Calculated properties

| Compound | Space group | Theory | Remark | ΔH_mix relative to TlGaF6 (R-3) and TlGaCl6 (R-3) [meV/atom] |
|---|---|---|---|---|
| TlGaCl5F | P1 | BLYP | - | 18.17 |
| TlGaCl3F3 | P1 | BLYP | - | 22.79 |
| TlGaCl2F4 | C2/m | DFT-r2SCAN | doubtful: the cell and its end members may not have kept one structure | 17.01 |